Calculated properties

Q: What does DFT-r2SCAN give for an In atom (bonded to 6 O at 2.09 to 2.49 Å) in a-InGaZnO4 at a low density of 5.53 g/cm³ (pristine, quenched model 1) (remark: such values missed their lab check, which had only other elements; a learned potential made the glass)?
A: The ¹¹⁵In quadrupolar coupling constant C_Q is -240 MHz and the asymmetry parameter η of the electric field gradient tensor is 0.78.